[HISS] GaAs, pair made of H at an interstitial site and an O-for-As substitution, net spin 0 μB at charge +2 and 1 μB at charge +1 (remark: one charge is never the lowest (negative U); such values missed their lab check): E_rel (q = +2, from the q = +1 geometry) = 0.61 eV, E_rel (q = +1, from the q = +2 geometry) = 0.56 eV
[HSE06 on r2SCAN geometries] amorphous In-Ga-Zn oxide (In:Ga:Zn = 2:1:3), Ga atom (bonded to 4 O; 3.29 Å from the defect) at an O vacancy (charge +2; the missing O was bonded to 1 Ga and 2 Zn; nearest metals Zn at 2.0 Å, Ga at 2.4 Å, Zn at 2.7 Å, Zn at 2.8 Å and Ga at 3.3 Å) (remark: such values missed their lab check; a learned potential made the glass; includes a lasting rearrangement of the glass): C_Q (e²qQ/h) of ⁷¹Ga = 9.5 MHz